First-principles data

Ni$_{5}$MnP [P4/mmm]
functional: DFT-PBEsol
volume: 11.1 Å^3/atom